{"formula": "α-tin(II) selenide", "case": "bismuth substituting for tin (Bi_Sn), 1 of 16 replaced", "xc": "r²SCAN+rVV10", "unit-cell edge length a [Å]": 11.62, "unit-cell parameter b [Å]": 4.100, "lattice parameter c [Å]": 4.535, "⟨d⟩ from the doped site to its 3 NNs [Å]": 2.800, "relative variation of the volume per atom [%]": -0.544}
{"formula": "MgTi4S8", "sg": "R-3m, no. 166", "case": "chlorine substituting for sulfur (Cl_S) (3-fold site), 1 of 32 replaced", "xc": "r2SCAN", "unit-cell edge length a [Å]": 6.850, "lattice parameter c [Å]": 18.49, "⟨d⟩ from the doped site to its 3 NNs [Å]": 2.600, "relative variation of the volume per atom [%]": 0.142}
{"formula": "InNbO4 (indium niobate)", "sg": "P2/c, no. 13", "case": "gadolinium substituting for niobium (Gd_Nb), 1 of 4 replaced", "xc": "PBEsol", "unit-cell edge length a [Å]": 4.909, "unit-cell parameter b [Å]": 5.866, "lattice parameter c [Å]": 5.234, "⟨d⟩ from the doped site to its 6 NNs [Å]": 2.226, "relative variation of the volume per atom [%]": 4.287}
{"formula": "La2Pt3NiAl4", "sg": "P-4m2, no. 115", "xc": "r2SCAN", "unit-cell edge length a [Å]": 4.353, "lattice parameter c [Å]": 10.09}
{"formula": "ordered SnSe1.5Te0.5", "sg": "Pm, no. 6", "case": "germanium substituting for tin (Ge_Sn) (next to 5 Se and 1 Te), 1 of 8 replaced", "xc": "r²SCAN+D3(BJ)", "unit-cell edge length a [Å]": 6.351, "unit-cell parameter b [Å]": 3.879, "lattice parameter c [Å]": 6.694, "⟨d⟩ from the doped site to its 6 NNs [Å]": 2.642, "relative variation of the volume per atom [%]": -1.639}
{"formula": "Hf2S (dihafnium sulfide)", "sg": "P63/mmc, no. 194", "case": "carbon substituting for sulfur (C_S), 1 of 8 replaced", "xc": "r2SCAN", "unit-cell edge length a [Å]": 3.365, "lattice parameter c [Å]": 11.60, "⟨d⟩ from the doped site to its 6 NNs [Å]": 2.437, "relative variation of the volume per atom [%]": -1.605}
{"formula": "V5S4", "sg": "I4/m, no. 87", "case": "bromine substituting for sulfur (Br_S), 1 of 12 replaced", "xc": "r2SCAN", "unit-cell edge length a [Å]": 8.964, "lattice parameter c [Å]": 3.186, "⟨d⟩ from the doped site to its 6 NNs [Å]": 2.559, "relative variation of the volume per atom [%]": 1.365}
{"formula": "MnFe6Pt2Ni", "sg": "P4mm, no. 99", "case": "cobalt substituting for iron (Co_Fe) (next to 8 Fe and 4 Ni), 3.33% Co-doped", "xc": "PBEsol", "remark": "doubtful", "unit-cell edge length a [Å]": 2.667, "lattice parameter c [Å]": 16.70, "⟨d⟩ from the doped site to its 12 NNs [Å]": 2.503, "relative variation of the volume per atom [%]": -0.096}